Sc4AuAg2Al [No. 166] (constrained to the Sc4AuAg2In lattice) was studied in r2SCAN, where its bulk elastic modulus equals 81 GPa.
Within MACE-MPA-0 (machine-learned potential), RbAlBiH [No. 156] is found to have a bulk elastic modulus of 21 GPa.
CuPtNi2Al2 [No. 38] was studied in PBEsol, where its bulk elastic modulus equals 184 GPa.
CoNi2Ge [No. 123] was studied in LDA, where its bulk elastic modulus equals 243 GPa.
Within PET-OMAD-S (machine-learned potential), Ga3Al3As4Sb2 [P3m1] is found to have a bulk elastic modulus of 58 GPa.
Within r2SCAN, NiCu2Al4 [No. 65] is found to have a bulk elastic modulus of 133 GPa.
Within PET-OMat-S (machine-learned potential), Mg3LiCu2 [No. 123] is found to have a bulk elastic modulus of 43 GPa.
AlSnO3 [No. 162] was studied in SevenNet-0 (machine-learned potential), where its bulk elastic modulus equals 98 GPa.